{"compound": "amorphous In-Ga-Zn oxide (In:Ga:Zn = 1:4:1)", "system": "12 In atoms, defect-free, quenched sample 1", "method": "r2SCAN", "remark": "not checked against measurements; a learned potential made the glass", "mean initial-state In 1s BE shift of the 7 atoms with 5 O nearest neighbors (vs. the overall In mean) [eV]": 0.13, "mean initial-state In 1s BE shift of the 5 atoms with 6 O nearest neighbors (vs. the overall In mean) [eV]": -0.19}
{"compound": "wurtzite GaN with B on 4.17% of the cation sites", "system": "(0001) film at -2% biaxial strain, one quasi-random Ga46B2N48 cell", "method": "r²SCAN+rVV10", "volume per cation site [Å³]": 21.40, "ratio of the c to the a lattice parameter": 1.679, "mean wurtzite internal parameter u": 0.3716, "(σxx + σyy)/2 with z along the plane normal, tensile positive [GPa]": -10.0}